Calculated properties

[r²SCAN+rVV10] tetragonal Pb2ThO4 (space group I4/mmm, tetragonal): volumetric mass density = 9.60 g/cc, decomposition energy ΔE_d (compound minus competing phases) = 35 meV/atom, cohesive energy (E_coh) = 5.93 eV/atom
[r2SCAN meta-GGA] cubic Ag3CrO4F (space group P-43m, cubic): volumetric mass density = 5.97 g/cc, decomposition energy ΔE_d (compound minus competing phases) = 9 meV/atom, cohesive energy (E_coh) = 3.86 eV/atom